Computed values

## YNi2Ga5 in Immm
DFT-r2SCAN results
formation energy: -0.5 eV/atom

## orthorhombic CuMgInTe3 (copper magnesium indium telluride) in C2221, orthorhombic
DFT-r2SCAN results
bulk modulus: 44 GPa

## Y2GaN3 in C2/c
DFT-r2SCAN results
r2SCAN phonon thermal conductivity κph in the direction of best heat conduction at 300 K: 3.10 W/m·K

## Sm7Rh3 in P63mc
DFT-r2SCAN results
formation energy: -0.6 eV/atom

## tetragonal Mo2Si (molybdenum silicide) in I4/mcm, tetragonal, (211) facet
DFT-r2SCAN results
E_vac − EF: 4.5 eV

## Sr3Fe3TaSi2O14 in P321
r2SCAN+U results
lowest optical phonon frequency at Γ: 48 cm^-1

## ilmenite-type TiZnO3 in R-3, rhombohedral
G0W0@r2SCAN results
calculated G0W0 direct quasiparticle gap: 5.18 eV

## cubic Sc3Al5O12 (scandium aluminum oxide) in Ia-3d, cubic
DFT-r2SCAN results
mean atomic volume: 10 A^3/atom

## rhombohedral ordered ScSe0.5S0.5 in R-3m, rhombohedral, spin-orbit: if heavy
isotropic Eliashberg theory in r2SCAN results
isotropic Eliashberg Tc: 1.2 K

## cubic ordered W0.25Mo0.75(211) surface in Fm-3m, cubic
DFT-r2SCAN results
E_vac − EF: 4.1 eV

## Heusler Ni2LiGe(210) surface, treated as non-magnetic
DFT-r2SCAN results
E_vac − EF: 3.9 eV

## BiCuTe2 in Pnma
strained cells' levels (r2SCAN, without spin-orbit coupling) results
conduction-band deformation potential: 1.5 eV

## orthorhombic BaLaCuS3 (barium lanthanum copper sulfide) in Pnma, orthorhombic
Meep, on r2SCAN with the gap of HSE06 results
WGP extinction ratio at 193 nm: 36.1 dB
TM transmittance of the wire-grid polarizer at 193 nm: 24 %

## SmAgAs2 in Pnma, (411) surface
DFT-r2SCAN results
E_vac − EF: 4.3 eV

## orthorhombic Tb-Ni-Rh compound Tb4Ni3Rh in Pmm2, orthorhombic
DFT-r2SCAN results
ρ(300 K) for 8 nm × 8 nm wire (r2SCAN, SOC-corrected where applicable): 38.5 μΩ-cm
Drude scattering time τ at 300 K: 9.0 fs
r2SCAN Ziman electron-phonon resistivity at 77 K, SOC-corrected where applicable: 7.77 μΩ-cm
r2SCAN plasma frequency: 3.79 eV
temperature coefficient of the phonon-limited resistivity at 300 K (r2SCAN, with any spin-orbit correction): 0.345 % per K
resistivity along the most resistive direction divided by that along the least resistive (r²SCAN, any spin-orbit correction included): 2.40

## monoclinic ZnCu2SiTe2S2 in C2, monoclinic, temperature: 300, mass of: Te, mass: 32.1
Boltzmann equation in r2SCAN, with Te's mass set to 32.1 results
share of κ_lat due to interband phonon tunnelling at 300 K (r2SCAN, Boltzmann equation, mass substitution on one element): 1.91 %
4-phonon to total scattering rate ratio τ_4ph⁻¹/τ_tot⁻¹ for heat-carrying modes with one element's mass rescaled (phonon BTE, r2SCAN, 300 K): 12.8 %
phonon mean free path at 50% cumulative lattice thermal conductivity at 300 K (BTE, r2SCAN, one element's mass changed): 161.8 nm
κL along a at 300 K (BTE, r2SCAN, one element's mass modified): 6.55 W/m·K
b-axis lattice thermal conductivity at 300 K (BTE, r2SCAN) with the atomic mass of one element changed: 6.22 W/m·K
c-axis lattice thermal conductivity at 300 K from the Boltzmann transport equation in r2SCAN with the atomic mass of one element altered: 6.29 W/m·K

## trigonal TlSn2Se3 (thallium tin selenide) in P-3m1, trigonal
G0W0@r2SCAN results
G0W0 band narrowing at the Fermi level (r2SCAN starting point): -1 %
G0W0 occupied bandwidth (r2SCAN starting point): 8.03 eV
G0W0 quasiparticle weight at the Fermi level (r2SCAN starting point): 0.701

## monoclinic GaAgTeSe in Cc, monoclinic
DFT-r2SCAN results
mean atomic volume: 28 A^3/atom

## trigonal BaLa4Ti4O15 (barium lanthanum titanium oxide) in P3c1, trigonal, (11-20) facet
DFT-r2SCAN results
surface energy: 1.2 J/m²

## monoclinic LaYO4 in Cm, monoclinic
an optimally tuned hybrid (PBE-based) results
SR exact-exchange weight from optimal tuning: 33.0 %
Wannier function spread (tuning orbital): 1.87 Å²

## tetragonal Pd-Cu-Al compound PdCu5Al2(104) surface in P4/mmm, tetragonal
DFT-r2SCAN results
E_vac − EF: 4.7 eV

## orthorhombic Mg-Pt-Au compound Mg7Pt2Au2(100) surface in Imm2, orthorhombic
DFT-r2SCAN results
surface energy: 1.1 J/m²

## tetragonal SmBiO4 (samarium bismuth oxide) in I41/a, tetragonal
DFT-HSE06 results
remark: 4f levels left out
calculated minimum vertical gap between the valence and conduction bands: 2.75 eV

## orthorhombic K3PS4 in Pnma, orthorhombic
DFT-r2SCAN results
lattice thermal conductivity along the a axis at 300 K from the Boltzmann transport equation with r2SCAN: 0.49 W/m·K
b-axis lattice thermal conductivity at 300 K from the Boltzmann transport equation with r2SCAN: 0.60 W/m·K
lattice thermal conductivity along [001] at 300 K obtained by solving the BTE with r2SCAN force constants: 0.40 W/m·K
phonon mean free path at which the normalized cumulative κL reaches 0.5 (BTE with r2SCAN, T = 300 K): 4.6 nm
isotropic average of the lattice thermal conductivity tensor at 300 K without isotopic disorder (phonon Boltzmann equation, r2SCAN meta-GGA): 0.50 W/m·K
relative weight of four-phonon processes in the scattering of heat-conducting phonons at 300 K (r2SCAN Boltzmann transport): 19.2 %